Simulation summary

We ran r2SCAN+rVV10 on Bi2 I2 S1 Te1 (No. 6) and found that its average Bi Bader charge is 1.09 e, its average Te Bader charge is -0.42 e, its average S Bader charge is -0.85 e and its average I Bader charge is -0.46 e. When Ca8P5Br (I-4) is calculated with r²SCAN, the heat of formation is -1.47 eV atom⁻¹. When LuPdAl (P-62m) is calculated with r²SCAN, the 3p-projected electron count per Al site in the occupied bands is 2.3 and the centroid of the occupied Al 3p PDOS (E_F = 0) is -2.82 eV. When Ti1 Zr2 (No. 63) is calculated with r²SCAN, the EFG V_zz (Ti) is 1.48 ×10²¹ V/m², the Ti-site field-gradient asymmetry parameter is 0.14, the abs(C_Q) for Ti is 8.86 MHz and the highest-frequency Ti NQR line is 1.89 MHz. We ran r2SCAN+rVV10 on Br5 Nd1 Sm1 (No. 11) and found that its spacing between the uppermost valence band and the next one of like spin is 0.00 eV. When 51R-silicon carbide (No. 160) is calculated with r²SCAN, the electron effective mass for density of states calculations is 1.3 m₀, the effective DOS N_c (T = 300 K) is 3.7e+19 per cm³, the gap to the next-higher conduction band is 0.03 eV, the hole effective mass is 1.5 m₀, the hole density-of-states effective mass is 2.3 m₀ and the N_V (300 K) is 8.7e+19 per cm³. When SiC (6H, P63mc) is measured, the hole mass is 1 m_e. We ran r²SCAN on ScPd3 (P63/mmc) and found that its heat of formation is -0.85 eV atom⁻¹. We ran r2SCAN+rVV10 on Ba2 Cu1 S3 (No. 71) and found that its 5p-projected electron count per Ba site in the occupied bands is 6.0, its centroid of the occupied Ba 5p PDOS (E_F = 0) is -12.57 eV, its 3d-projected electron count per Cu site in the occupied bands is 9.6, its centroid of the occupied Cu 3d PDOS (E_F = 0) is -2.94 eV, its 3p-projected electron count per S site in the occupied bands is 5.2 and its centroid of the occupied S 3p PDOS (E_F = 0) is -2.45 eV. When Cu14 Pt1 Zn1 (No. 38) is calculated with r²SCAN, the shortest Cu–Cu distance is 2.51 Å and the distance between the nearest platinum and zinc atoms is 2.54 Å. We ran HSE06 on Cs2 Ho1 Se4 Y1 (No. 10) (remark: 4f levels left out) and found that its calculated VBM–CBM gap is 2.59 eV. When the 121Sb Mössbauer parameters of La5 Sb2 Te2 (No. 64) is calculated with r2SCAN+rVV10, the isomeric shift of Sb referred to InSb is 1.25 mm/s, the quadrupolar coupling constant at the Sb nucleus is 2.34 mm/s, the EFG V_zz (Sb) is -5.34 ×10²¹ V/m² and the Sb-site field-gradient asymmetry parameter is 0.15. When Al3 Ru4 Sc2 (No. 164) is calculated with r²SCAN, the dip position in the reflection spectrum is 410 nm and the reflectance at the dip is 44 %.